With r2SCAN+rVV10, we obtain for orthorhombic Ag2TeSe2S (space group Cmc21, no. 36) a field gradient Vzz (Ag) of 7.50 ×10²¹ V/m², a field gradient's asymmetry (Ag) of 0.66, a field gradient Vzz (Te) of -37.8 ×10²¹ V/m², a field gradient's asymmetry (Te) of 0.11, a field gradient Vzz (Se) of 38.6 ×10²¹ V/m² and a field gradient's asymmetry (Se) of 0.07.
With r2SCAN+rVV10, we obtain for rhombohedral Ba2RhPt (space group R3m, no. 160) an elastic constant (C11) of 88.6 GPa, an elastic constant (C12) of 47.8 GPa, an elastic constant (C13) of 3.1 GPa, an elastic constant (C33) of 20.3 GPa, an elastic constant (C44) of 0.1 GPa and an elastic constant (C14) of 0.5 GPa.
With r²SCAN, we obtain for tetragonal Zr2Ir2Au (space group P4/mbm, no. 127) a unscreened plasma energy of free electrons of 4.29 eV, a least unscreened plasma energy over polarisations of 3.79 eV, a lowest plasmon of 12.89 eV, a sunlight absorbed by an opaque piece of 42 %, a daylight through a 10 nm film of 22 % and a width of hyperbolic range of 0.00 eV.
With r2SCAN+rVV10, we obtain for triclinic Sb2CNS3F11 (space group P-1, no. 2) a sizes of spin moments (with spin-orbit coupling, S) of 0.13 μB and a net spin moment (with spin-orbit coupling) of 1.00 μB per formula unit.
Calculations on tetragonal CsRb2SiF7 (space group P4/mbm, no. 127) with r²SCAN yield a hole mass (along c) of 0.69 m_e.
Calculations on rhombohedral Cs3CaIn3I8 (space group R-3m, no. 166) with r2SCAN+rVV10 yield a band centre from the valence band top (filled shells, I 5p) of -1.80 eV.
With r²SCAN, we obtain for orthorhombic BaCu5As3 (space group Cmcm, no. 63) a formation energy of -0.4 eV per atom.
With r²SCAN, we obtain for tetragonal PdGaAl4 (space group I41/amd, no. 141) an electrons per atom (filled shells, Pd 4d) of 9.3, a band centre from the Fermi level (filled shells, Pd 4d) of -4.75 eV, an electrons per atom (filled shells, Ga 4s) of 1.0, a band centre from the Fermi level (filled shells, Ga 4s) of -7.49 eV, an electrons per atom (filled shells, Ga 4p) of 2.6 and a band centre from the Fermi level (filled shells, Ga 4p) of -3.83 eV.
With r²SCAN, we obtain for hexagonal SrPd5 (space group P6/mmm, no. 191) a plasma frequency of 4.51 eV, a rms Fermi velocity of 4.05 ×10⁵ m/s, a resistivity times mean free path of 10.6 ×10⁻¹⁶ Ω m², a lowest plasma frequency of 4.13 eV, a highest plasma frequency of 5.18 eV and a resistivity times mean free path along best axis of 7.45 ×10⁻¹⁶ Ω m².
With r2SCAN+rVV10, we obtain for tetragonal Cs2CaYbAs2 (space group P-4m2, no. 115) a volume of 36 Å³ per atom.
With r2SCAN+rVV10, we obtain for CaIn4SnSe8 (space group R3m) a unscreened plasma energy of free electrons of 1.79 eV, a least unscreened plasma energy over polarisations of 1.66 eV, a lowest plasmon of 15.16 eV, an interband onset of 0.53 eV, a sunlight absorbed by an opaque piece of 75 % and a daylight through a 10 nm film of 66 %.
With r²SCAN, we obtain for tetragonal Mg4AgAl (space group I422, no. 97) (remark: elastically unstable) an elastic constant (C11) of 58.5 GPa, an elastic constant (C12) of 62.5 GPa, an elastic constant (C13) of 38.3 GPa, an elastic constant (C33) of 86.1 GPa, an elastic constant (C44) of 27.7 GPa and an elastic constant (C66) of 20.0 GPa.
With r2SCAN+rVV10, we obtain for monoclinic C18H16FNO2 (space group P21, no. 4) an electrons per atom (filled shells, N 2p) of 3.9, a band centre from the valence band top (filled shells, N 2p) of -7.15 eV, an electrons per atom (filled shells, F 2p) of 5.2 and a band centre from the valence band top (filled shells, F 2p) of -5.97 eV.
With r2SCAN+U, we obtain for rhombohedral K2NpW3O12 (space group R-3m, no. 166) a sizes of spin moments (with spin-orbit coupling, Np) of 2.44 μB.
Calculations on Ga2Te2S (space group Cc) with r2SCAN+rVV10 yield a mean Bader charge (Ga) of 0.88 e, a mean Bader charge (Te) of -0.44 e and a mean Bader charge (S) of -0.87 e.
With r²SCAN, we obtain for Pt3CrO8 (space group P63mc) a bulk over shear modulus of 2.07, a longitudinal sound speed of 5.09 km/s, a transverse sound speed of 2.76 km/s, a mean sound speed of 3.08 km/s, a Debye temperature of 405 K and a minimum lattice thermal conductivity of 1.2 W/(m K).
Calculations on Y8SnBi3Te4 (space group R-3m) with r2SCAN+rVV10 yield a unscreened plasma energy of free electrons of 3.99 eV, a lowest plasmon of 15.34 eV, a sunlight absorbed by an opaque piece of 62 %, a daylight through a 10 nm film of 41 %, a width of hyperbolic range of 0.00 eV and a mean interband ε2 from 800 to 2500 nm of 2.2.
With r²SCAN, we obtain for D03-ordered Fe3Co an interband ε2 (3 eV) of 13 and an interband ε2 (5 eV) of 5.9.
With HSE, we obtain for triclinic C20H16ClNO (space group P-1, no. 2) a computed band gap of 2.7 eV.
Calculations on monoclinic KGaTe2 (space group C2/c, no. 15) with r²SCAN yield a r2SCAN gap without the coupling of 1.68 eV.
Calculations on orthorhombic BaLaAl2Ge (space group Cmcm, no. 63) with r²SCAN yield an elastic constant (C11) of 89.5 GPa, an elastic constant (C12) of 14.3 GPa, an elastic constant (C13) of 30.2 GPa, an elastic constant (C22) of 52.1 GPa, an elastic constant (C23) of 20.4 GPa and an elastic constant (C33) of 85.4 GPa.
With r2SCAN+rVV10, we obtain for Rb3HBrCl (space group P21/m) an energy above hull of 23 meV/atom, a cohesive energy of 2.76 eV/atom and a density of 3.03 g/cm³.
Calculations on monoclinic Tl2GaNp3O12 (space group C2/m, no. 12) with r²SCAN yield a volume of 17 Å³ per atom.
Calculations on Pd7SnGe2 (space group I4/mmm) with r²SCAN yield a permittivity at 633 nm (ε1) of -5.0 and a permittivity at 633 nm (ε2) of 19.